Σ61 (650)[001] symmetric tilt grain boundary in fcc Cu by PBEsol (remark: the same calculation in r2SCAN missed its lab check; a lower structure may exist; may depend on the cell's size) => γGB 0.527 J m⁻²
(30-35)[1-210] symmetrical tilt boundary in hexagonal close-packed ruthenium by r2SCAN (remark: this method missed its lab check) => γGB 1.743 J m⁻², excess volume per area, ΔV/A 0.18 Å